DFT results

Formula	Space group	Case	Theory	C_Q(⁶⁷Zn) [MHz]	∫(ρ↑ − ρ↓) dV over the atom's Voronoi cell [electrons]
wurtzite ZnO	-	N atom occupying an O lattice site complexed with a Cu atom occupying a Zn lattice site (N_{O}–Cu_{Zn}), charge 0, spin 1, about C1 symmetry, nucleus: Zn with 1 N at 1.96 Å and 3 O at 1.97 to 2.00 Å, 3.16 Å from the atom with the most spin	PBEsol on HSE06 geometries	-9.76	0.030
ZnGaInO4	No. 10	Co atom occupying a Ga lattice site (Co_{Ga}), Ga and Zn ordered in rows, charge 0, spin 2, about Cs symmetry, nucleus: Zn with 4 O at 1.98 to 2.01 Å, 3.34 Å from the atom with the most spin, mean of 2 alike	DD-PBE0 on HSE06 geometries	-5.68	0.006